RPBE predicts that a single W adatom on the Cu(100) surface whose outermost layer is one-quarter Ir (remark: the same calculation in r2SCAN+rVV10 missed its lab check on metal adatoms; the adatom is metastable, as it's lower once it enters or rearranges the surface; the adatom is partly embedded, or the surface buckles under it; the added element's arrangement is assumed) has an adsorption energy relative to the free atom (negative = bound) of -4.874 eV.